DFT results

formula, symmetry, case, theory, remark, As self-force constant along the softest principal axis [eV/Å²], on-site force constant of As along the intermediate principal axis [eV/Å²], maximum principal value of the onsite force-constant tensor Φ_ii of the arsenic atom [eV/Å²]
4H-SiC, P63mc, "As in an interstitial position, 4H polytype, charge state +5", GGA-PBEsol, "from a small supercell, whose images affect the defect strongly", 27.0, 27.6, 29.1